Simulation summary

At the r²SCAN+D3(BJ) level, a neutral Se vacancy (site 2 of 3) in Sb6SSe3Te5 (P1) (30-atom cell) shows a mean radial shift ⟨Δr⟩ of the defect's first neighbours (negative if inward) of -0.108 Å and a maximum host-atom displacement of 0.401 Å.
According to SOGGA, the (100) surface of U2Fe2Sn (P4/mbm) (7.2 Å film) (remark: doubtful: it includes the strain energy of another functional's geometry) has a surface formation energy of 2.08 J m-2.
According to r²SCAN+rVV10, a (100)-oriented surface of perovskite calcium ferrate(IV) (#62) (10.5 Å film) has an electronic density of states near the Fermi level (within about 0.2 eV) of 0.093 states/eV per atom, a spin polarization near E_F of 89.98 % and a maximum local spin moment of 3.304 μB.
At the DFT (LDA) level, a neutral Pd vacancy in CePdSb2 (P4/nmm) (32-atom cell, from the pure elements) (remark: doubtful: it includes the strain energy of another functional's geometry) shows a defect formation energy of 1.11 eV.